DFT (PBE) predicts that a (100) slab of TiSe (Pnma) (thickness t = 6.4 Å) has a work function of 4.6 eV.
DFT-LDA predicts that a (11-20) slab of Al5Cu2Ni2Pt (P3m1) (thickness t = 7.9 Å) has a work function of 4.8 eV.
DFT (PBEsol) predicts that a (100) slab of MoWSi4 (C2/m) (thickness t = 15.6 Å) has a work function of 4.5 eV.
DFT (PBEsol) gives a (110) slab of PdPtFe2 (Pmmm) (thickness t = 8.7 Å) a work function of 5.0 eV.
DFT-LDA predicts that a sheet of MoVTe4 (Pmma) (1 layer) has a work function of 5.2 eV.
DFT (PBEsol) predicts that a film, in (001) orientation, of HfC (~12 Å thick, outermost Hf replaced by Nb) has a work function of 3.8 eV.
optB88-vdW predicts that a (10-10) slab of ZrHf2CN2 (P-3m1) (thickness t = 11.3 Å) has a work function of 4.0 eV.
SCAN predicts that a (10-11) slab of hcp Cu (thickness t = 9.8 Å) has a work function of 4.7 eV. Measurements on Cu (phase not stated) find a work function of 4.65 eV (clean surface in vacuum).